When a (101) slab of CuAl2-type Ta<sub>2</sub>Ni (5.6 Å film) is calculated with PBE, the calculated electronic band gap is 0.00 eV. Experiment gives bulk Ta2Ni (C16, I4/mcm) a band gap of 0 eV (a metal, no gap).
When rhombohedral lithium trichlorostannate (R3c, #161) is calculated with HSE06@PBE, the calculated largest spacing between adjacent energy levels near the Fermi level is 4.397 eV and the calculated occupied-unoccupied gap is 4.397 eV.
When a (010) slab of orthorhombic HfTiN (Cmmm, #65) (7.5 Å film) is calculated with PBEsol, the E<sub>vac</sub> − E<sub>F</sub> is 3.62 eV.
When a (10-10) slab of trigonal Sc<sub>2</sub>InN<sub>3</sub> (P-3m1, #164) (11.3 Å film) is calculated with HSE06, the calculated direct gap E<sub>g</sub>,dir is 0.943 eV.
We ran PBEsol on trigonal K<sub>3</sub>NaTeSO<sub>8</sub> (P3m1, #156) and found that its average volume per atom is 16.1 Å³/atom.
We ran PBE on a neutral Ge vacancy in GeSe2 (I-42d) (24-atom cell, Ge-rich) and found that its formation enthalpy is 2.46 eV.
When SrLiSn (P63/mmc) is calculated with PBEsol, the unit-cell parameter a is 5.063 Å and the lattice constant c is 14.81 Å.
When rhombohedral AuInO<sub>2</sub> (R-3m, #166) is calculated with LDA, the density of states within about 0.4 eV of the Fermi energy is 0.187 states/eV per atom.
We ran PBEsol+D3(BJ) on a (100) slab of tetragonal CdZn<sub>2</sub>S<sub>2</sub>Se (I-4m2, #119) (7.9 Å film) (remark: doubtful: it includes the strain energy of another functional's geometry) and found that its E<sub>surf</sub> is 0.67 J/m^2.
We ran PET-MAD-S 1.6 (machine-learned potential) on a neutral Mg-on-Ag antisite (site 1 of 2) in MgAg3 (I4/mmm) (32-atom cell, Ag-rich) and found that its formation enthalpy is 0.45 eV.
We ran revPBE on hexagonal TaNb<sub>2</sub>V<sub>3</sub>N<sub>6</sub> (P-6m2, #187) (remark: doubtful: it includes the strain energy of another functional's geometry) and found that its formation energy is -1.16 eV atom⁻¹.
We ran HSE06 on a (11-20)-oriented film of NaCrSe<sub>2</sub> (about 8 Å thick (on the ordered crystal's own axes), with Hg for the outermost Na) and found that its ionization potential is 5.85 eV.
When magnesia is calculated with PBEsol, the total (electronic + ionic) dielectric constant is 10.0. In the lab, it shows a static permittivity of 9.65.
We ran HSE06 on the (112̄0) facet of S1 Se1 Sn3 Te1 (P3m1, #156) (6.4 Å thick film) and found that its electron affinity is 3.87 eV.
When a (100) slab of tetragonal thallium gallium ditelluride (I4/mcm, #140) (8.4 Å film) is calculated with PBEsol, the ionization potential is 5.34 eV.
When Li5CuNb2S8 (P-4m2) (far pair) is calculated with PBEsol, the calculated largest spacing between adjacent energy levels near the Fermi level is 2.030 eV and the calculated occupied-unoccupied gap is 2.030 eV.